{"formula": "amorphous InGaZnO4", "case": "O atom (bonded to 2 In and 2 Ga; 4.00 Å from the defect) at interstitial H (charge +1; as a hydroxyl; nearest metals Ga at 2.5 Å, In at 2.6 Å, In at 2.7 Å, In at 2.9 Å and Ga at 2.9 Å)", "xc": "HSE06 on r2SCAN geometries", "remark": "such values missed their lab check; a learned potential made the glass; includes a lasting rearrangement of the glass", "oxygen-17 quadrupolar coupling C_Q [MHz]": -1.74}